Computed values

At the RPBE on r²SCAN+rVV10 geometries level, a short-circuited Al(111)/wurtzite Al0.67Sc0.33N(0001)/Al(111) capacitor (8 cation planes thick, ordered alloy with zigzag chains of the rarer cation, fcc Al strained to fit the film, abrupt single-domain model, with 1/3 F added for each outermost cation at its top interface, polarized away from the top interface) (remark: not checked against measurements; an electrode reconstructed) shows an E⊥ in the film (normal to the film plane, negative if opposing P) of -3.8 MV/cm.
At the LDA on r²SCAN+rVV10 geometries level, a shorted capacitor of polar (Pca21) HfO2 (001) between Ta-ended TaN(111) electrodes (8 cation planes thick, rock-salt TaN strained to fit the film, abrupt single-domain model, polarization counted from cubic fluorite) (remark: not checked against measurements; an electrode reconstructed) shows an E⊥ in the film (normal to the film plane, negative if opposing P) of 3.4 MV/cm.
According to r²SCAN+rVV10, the RhAl(110)/w-GaN(0001)/RhAl(110) heterostructure under short-circuit boundary conditions (8 cation planes in the film, lattice mismatch taken up by straining the CsCl-type RhAl, sharp-interface monodomain model) (remark: not checked against measurements; the electrode is strained by up to 7.4%) has an E⊥ in the film (normal to the film plane, negative if opposing P) of 4.3 MV/cm.
According to PBEsol on r²SCAN+rVV10 geometries, (0001)-oriented wurtzite GaN between short-circuited nitrogen-terminated ZrN(111) electrodes (sharp-interface monodomain model, 8 cation planes, ZrN (NaCl prototype, Fm-3m) strained to the film's in-plane cell) (remark: not checked against measurements; carriers spilled into the film in r2SCAN+rVV10, so barriers and fields reflect a pinned band edge, not the interface) has an E⊥ in the film (normal to the film plane, negative if opposing P) of 6.0 MV/cm.
According to TASK on r²SCAN+rVV10 geometries, a ferroelectric Pca2_1 Hf0.5Zr0.5O2(001) film sandwiched between Mo(110) electrodes under short-circuit conditions (8 cation planes thick, ordered alloy, bcc Mo strained to fit the film, abrupt single-domain model, polarization counted from cubic fluorite, with Nb in place of all the outermost cations and 1/2 O added for each outermost cation at its top interface, polarized away from the top interface) (remark: not checked against measurements) has an E⊥ in the film (normal to the film plane, negative if opposing P) of -3.8 MV/cm.
According to LDA on r²SCAN+rVV10 geometries, a shorted metal-ferroelectric-metal structure of Pca2_1 ZrO2(001) with N-terminated VN(111) as top and bottom electrodes (thickness: 8 cation planes, electrodes: VN (B1) strained to the film, model: abrupt single-domain, P reference: cubic fluorite) (remark: not checked against measurements; the electrode is strained by up to 5.0%; an electrode reconstructed) has an E⊥ in the film (normal to the film plane, negative if opposing P) of 2.5 MV/cm.
At the r²SCAN+rVV10 level, a short-circuited capacitor of tetragonal P4mm PbTiO3(001) with Co-terminated CoAl(001) electrodes (TiO2-terminated film of 17 cation planes, CoAl electrodes (CsCl structure) coherently strained to the film, sharp interfaces, monodomain) (remark: not checked against measurements; carriers spilled into the film in r2SCAN+rVV10, so barriers and fields reflect a pinned band edge, not the interface) shows an E⊥ in the film (normal to the film plane, negative if opposing P) of -3.8 MV/cm.
According to LDA on r²SCAN+rVV10 geometries, a short-circuited Pt(111)/wurtzite Al0.67Sc0.33N(0001)/Pt(111) capacitor (8 cation planes thick, ordered alloy with zigzag chains of the rarer cation, fcc Pt strained to fit the film, abrupt single-domain model, with 1/3 N removed for each outermost cation at its top interface, polarized toward the top interface) (remark: not checked against measurements; a band edge may be pinned at the Fermi level) has an E⊥ in the film (normal to the film plane, negative if opposing P) of -7.0 MV/cm.
At the PBEsol on r²SCAN+rVV10 geometries level, a short-circuited Rh(111)/wurtzite GaN(0001)/Rh(111) capacitor (idealized single-domain stack with sharp interfaces, film of 8 cation planes, its in-plane lattice imposed on cubic close-packed Rh) (remark: not checked against measurements) shows an E⊥ in the film (normal to the film plane, negative if opposing P) of 0.9 MV/cm.
At the r²SCAN+rVV10 level, a short-circuited W(110)/ZrO2(001)/W(110) capacitor with a monoclinic (P21/c) film (8 cation planes thick, clamped to the polar phase's lattice, twofold axis a along the polar phase's long axis, bcc W strained to fit the film, abrupt single-domain model) (remark: not checked against measurements) shows an electric field across the film thickness (magnitude) of 0.0 MV/cm.
According to LDA on r²SCAN+rVV10 geometries, a shorted capacitor of polar (Pca21) Hf0.5Zr0.5O2 (001) between Hf(0001) electrodes (8 cation planes thick, ordered alloy, hcp Hf strained to fit the film, abrupt single-domain model, polarization counted from cubic fluorite) (remark: not checked against measurements; the electrode is strained by up to 5.1%) has an E⊥ in the film (normal to the film plane, negative if opposing P) of 2.1 MV/cm.
At the TASK on r²SCAN+rVV10 geometries level, the Pd(001)/P4mm-PbTiO3(001)/Pd(001) junction in short circuit (17 cation planes thick, ending in TiO2, fcc Pd strained to fit the film, abrupt single-domain model) (remark: not checked against measurements; carriers spilled into the film in r2SCAN+rVV10, so barriers and fields reflect a pinned band edge, not the interface) shows an E⊥ in the film (normal to the film plane, negative if opposing P) of -3.8 MV/cm.
At the LDA on r²SCAN+rVV10 geometries level, a shorted capacitor of tetragonal (P4mm) PbTiO3 (001) between Cu(001) electrodes (17 cation planes thick, ending in PbO, fcc Cu strained to fit the film, abrupt single-domain model) (remark: not checked against measurements; the electrode is strained by up to 8.7%; a band edge is near the Fermi level in r2SCAN+rVV10, so carriers may spill into the film) shows an E⊥ in the film (normal to the film plane, negative if opposing P) of -3.2 MV/cm.
According to PBEsol on r²SCAN+rVV10 geometries, a shorted metal-ferroelectric-metal structure of Pca2_1 Hf0.5Zr0.5O2(001) with N-terminated WN(0001) as top and bottom electrodes (8-cation-layer film, cation-ordered, WN electrodes (NiAs structure) strained to the film's lattice, monodomain, sharp interfaces, polarization referenced to the cubic fluorite phase) (remark: not checked against measurements; the electrode is strained by up to 7.2%; the relaxation didn't fully converge; an electrode reconstructed) has an E⊥ in the film (normal to the film plane, negative if opposing P) of 7.8 MV/cm.
According to LDA on r²SCAN+rVV10 geometries, a ferroelectric Pca2_1 Hf0.5Zr0.5O2(001) film sandwiched between W(110) electrodes under short-circuit conditions (thickness 8 cation layers, ordered alloy, bcc-W strained to the film's in-plane lattice, single domain, abrupt interfaces, cubic fluorite as the polarization reference, top interface enriched by 1/2 F per outermost cation, polarization pointing up) (remark: not checked against measurements) has an E⊥ in the film (normal to the film plane, negative if opposing P) of 1.2 MV/cm.
According to r²SCAN+rVV10, a short-circuited capacitor of tetragonal P4mm BaTiO3(001) with TiC(001) electrodes (16 cation planes thick, ending in TiO2 below and BaO above, rock-salt TiC strained to fit the film, abrupt single-domain model, polarized away from the top interface) (remark: not checked against measurements; the electrode is strained by up to 8.2%; sensitive to the k-mesh; carriers spilled into the film in r2SCAN+rVV10, so barriers and fields reflect a pinned band edge, not the interface) has an E⊥ in the film (normal to the film plane, negative if opposing P) of 0.1 MV/cm.
According to RPBE on r²SCAN+rVV10 geometries, a short-circuited capacitor of tetragonal P4mm BaTiO3(001) with Ru-terminated RuAl(001) electrodes (16 cation planes thick, ending in TiO2 below and BaO above, CsCl-type RuAl strained to fit the film, abrupt single-domain model, polarized toward the top interface) (remark: not checked against measurements; the electrode is strained by up to 5.9%; carriers spilled into the film in r2SCAN+rVV10, so barriers and fields reflect a pinned band edge, not the interface) has an E⊥ in the film (normal to the film plane, negative if opposing P) of -2.1 MV/cm.
According to LDA on r²SCAN+rVV10 geometries, a shorted capacitor of wurtzite Zn0.67Mg0.33O (0001) between Al(111) electrodes (8 cation planes thick, ordered alloy with zigzag chains of the rarer cation, fcc Al strained to fit the film, single domain) (remark: not checked against measurements; an electrode reconstructed; an interface reacted; carriers spilled into the film in r2SCAN+rVV10, so barriers and fields reflect a pinned band edge, not the interface) has an E⊥ in the film (normal to the film plane, negative if opposing P) of -0.2 MV/cm.
According to LDA on r²SCAN+rVV10 geometries, a short-circuited metal-ferroelectric-metal stack of orthorhombic Pca2_1 HfO2(001) with LaO-terminated LaNiO3(001) on both sides (8 cation planes thick, cubic perovskite LaNiO3 strained to fit the film, abrupt single-domain model, polarization counted from cubic fluorite) (remark: not checked against measurements; the electrode is strained by up to 6.6%; an electrode reconstructed) has an E⊥ in the film (normal to the film plane, negative if opposing P) of -1.7 MV/cm.
According to r²SCAN+rVV10, a short-circuited Pt(111)/wurtzite ZnO(0001)/Pt(111) capacitor (idealized single-domain stack with sharp interfaces, film of 8 cation planes, its in-plane lattice imposed on cubic close-packed Pt) (remark: not checked against measurements; carriers spilled into the film in r2SCAN+rVV10, so barriers and fields reflect a pinned band edge, not the interface) has an E⊥ in the film (normal to the film plane, negative if opposing P) of 3.5 MV/cm.
According to TASK on r²SCAN+rVV10 geometries, a short-circuited SrRuO3/PbTiO3/SrRuO3 (001) capacitor with a tetragonal P4mm film and SrO-terminated electrodes (17 cation planes thick, ending in TiO2, cubic perovskite SrRuO3 strained to fit the film, abrupt single-domain model, with Hf in place of all the outermost cations at its top interface, polarized toward the top interface) (remark: not checked against measurements; sensitive to spin; a band edge is near the Fermi level in r2SCAN+rVV10, so carriers may spill into the film) has an E⊥ in the film (normal to the film plane, negative if opposing P) of -5.1 MV/cm.
At the PBEsol on r²SCAN+rVV10 geometries level, (0001)-oriented wurtzite Al0.67Sc0.33N between short-circuited aluminum-terminated IrAl(001) electrodes (8-cation-layer monodomain film, minority cations ordered in zigzag chains, sharp interfaces, CsCl-structure IrAl electrodes strained to the film lattice) (remark: not checked against measurements; the electrode is strained by up to 5.7%; a band edge may be pinned at the Fermi level) shows an E⊥ in the film (normal to the film plane, negative if opposing P) of 6.4 MV/cm.
At the RPBE on r²SCAN+rVV10 geometries level, a short-circuited capacitor of tetragonal P4mm BaTiO3(001) with Ni-terminated NiAl(001) electrodes (16 cation planes thick, ending in TiO2 below and BaO above, CsCl-type NiAl strained to fit the film, abrupt single-domain model, polarized toward the top interface, reached by spontaneous reversal from the opposite polarity) (remark: not checked against measurements; a band edge is near the Fermi level in r2SCAN+rVV10, so carriers may spill into the film) shows an E⊥ in the film (normal to the film plane, negative if opposing P) of -0.2 MV/cm.
At the TASK on r²SCAN+rVV10 geometries level, a short-circuited WN(0001)/AlN(0001)/WN(0001) capacitor with a wurtzite film and N-terminated electrodes (8 cation planes in the film, lattice mismatch taken up by straining the NiAs-type WN, sharp-interface monodomain model) (remark: not checked against measurements; an electrode reconstructed; sensitive to spin) shows an E⊥ in the film (normal to the film plane, negative if opposing P) of 1.0 MV/cm.
At the PBEsol on r²SCAN+rVV10 geometries level, a short-circuited SrRuO3/BaTiO3/SrRuO3 (001) capacitor with a tetragonal P4mm film and RuO2-terminated electrodes (17 cation planes thick, ending in BaO, cubic perovskite SrRuO3 strained to fit the film, abrupt single-domain model, with La in place of all the outermost cations at its top interface, polarized away from the top interface, reached by spontaneous reversal from the opposite polarity) (remark: not checked against measurements; sensitive to spin; a band edge is near the Fermi level in r2SCAN+rVV10, so carriers may spill into the film) shows an E⊥ in the film (normal to the film plane, negative if opposing P) of -0.7 MV/cm.
According to LDA on r²SCAN+rVV10 geometries, the Ir(001)/P4mm-BaTiO3(001)/Ir(001) junction in short circuit (16 cation planes thick, ending in TiO2 below and BaO above, fcc Ir strained to fit the film, abrupt single-domain model, polarized away from the top interface) (remark: not checked against measurements; carriers spilled into the film in r2SCAN+rVV10, so barriers and fields reflect a pinned band edge, not the interface) has an E⊥ in the film (normal to the film plane, negative if opposing P) of -0.4 MV/cm.
At the RPBE on r²SCAN+rVV10 geometries level, a shorted capacitor of polar (Pca21) Hf0.5Zr0.5O2 (001) between Ti-ended TiB2(0001) electrodes (8 cation planes thick, ordered alloy, AlB2-type TiB2 strained to fit the film, abrupt single-domain model, polarization counted from cubic fluorite) (remark: not checked against measurements; a band edge is near the Fermi level in r2SCAN+rVV10, so carriers may spill into the film) shows an E⊥ in the film (normal to the film plane, negative if opposing P) of -3.1 MV/cm.
According to PBEsol on r²SCAN+rVV10 geometries, a shorted capacitor of tetragonal (P4mm) PbTiO3 (001) between Pt(001) electrodes (17 cation planes thick, ending in PbO, at -1% biaxial strain, fcc Pt strained to fit the film, abrupt single-domain model) (remark: not checked against measurements) has an E⊥ in the film (normal to the film plane, negative if opposing P) of -1.1 MV/cm.
According to PBEsol on r²SCAN+rVV10 geometries, a short-circuited WN(0001)/Ga0.67Sc0.33N(0001)/WN(0001) capacitor with a wurtzite film and N-terminated electrodes (8-cation-layer monodomain film, minority cations ordered in zigzag chains, sharp interfaces, NiAs-structure WN electrodes strained to the film lattice) (remark: not checked against measurements; an electrode reconstructed) has an E⊥ in the film (normal to the film plane, negative if opposing P) of -2.4 MV/cm.
At the PBEsol on r²SCAN+rVV10 geometries level, a shorted metal-ferroelectric-metal structure of Pca2_1 HfO2(001) with Ti-terminated TiN(111) as top and bottom electrodes (thickness: 8 cation planes, electrodes: TiN (B1) strained to the film, model: abrupt single-domain, P reference: cubic fluorite) (remark: not checked against measurements) shows an E⊥ in the film (normal to the film plane, negative if opposing P) of 0.0 MV/cm.
According to r²SCAN+rVV10, (0001)-oriented wurtzite AlN between short-circuited titanium-terminated TiN(111) electrodes (sharp-interface monodomain model, 16 cation planes, TiN (NaCl prototype, Fm-3m) strained to the film's in-plane cell) (remark: not checked against measurements; sensitive to spin) has an E⊥ in the film (normal to the film plane, negative if opposing P) of 1.0 MV/cm.
At the LDA on r²SCAN+rVV10 geometries level, a short-circuited SrRuO3/PbZr0.5Ti0.5O3/SrRuO3 (001) capacitor with a tetragonal P4mm film and SrO-terminated electrodes (17 cation planes thick, ending in (Zr,Ti)O2, ordered alloy, cubic perovskite SrRuO3 strained to fit the film, abrupt single-domain model) (remark: not checked against measurements; sensitive to spin; a band edge is near the Fermi level in r2SCAN+rVV10, so carriers may spill into the film) shows an E⊥ in the film (normal to the film plane, negative if opposing P) of -5.4 MV/cm.